Simulation summary

| Compound | Case | Theory | Remark | Result |
|---|---|---|---|---|
| zirconium-substituted tetragonal HfO2 (P42/nmc) with a cation doping level of 25% and sequential dopant filling of adjacent cation layers parallel to (100) of the ferroelectric phase | no external stress, supercell composition Hf24Zr8O64 | r2SCAN meta-GGA | - | calculated band gap (counting any defect levels) 4.9 eV |
| amorphous Al2O3 with 7.2 F per nm² | surface F atom (bonded to Al, and to Zr of the adsorbate; 0.3 Å above the adsorbate-free surface's top heavy atom) beside intact adsorbed ZrCl4, coverage 0.90 per nm² | r²SCAN+rVV10 | one small patch, and a learned potential made the glass; the surface is metastable, as it has a lower form; a bond of the surface opens | bond length F-Al 1.78 Å; bond length F-Zr (to the adsorbate) 2.14 Å |